First-principles data

HSE06 ΔSCF on r2SCAN geometries gives a vacancy of Hf next to interstitial H in HfZrO4 (Pc) (polar orthorhombic phase, Hf and Zr in alternate (001) planes, charge -3, atom: Zr with 7 O at 1.94 to 2.28 Å, 3.4 Å from the defect) (remark: such values missed their lab check, which had only other elements) an EB(Zr 3d) − EB(Zr 3d, perfect crystal) of -0.75 eV.
PBEsol ΔSCF on r2SCAN geometries predicts that Cu on Zr's site in monoclinic ZrO2 (P21/c) (charge -3, atom: Zr with 7 O at 1.95 to 2.32 Å, 4.1 Å from the defect) (remark: such values missed their lab check, which had only other elements; less sure, as charge may have moved towards the hole) has an EB(Zr 3d) − EB(Zr 3d, perfect crystal) of -0.87 eV.